{"compound": "gaseous Co(CO)(NO)(CNMe)⁻", "system": "doublet, anion of: carbonyl(methyl isocyanide)(nitrosyl)cobalt", "method": "ωB97X-D3(BJ)", "ZPE correction [eV]": 1.673}
{"compound": "gaseous RuClBr3", "system": "name: tribromochlororuthenium", "method": "ωB97X-D3(BJ)", "ZPE correction [eV]": 0.110, "harmonic frequency of the softest vibrational mode [cm^-1]": 64, "highest harmonic vibrational frequency [cm^-1]": 449}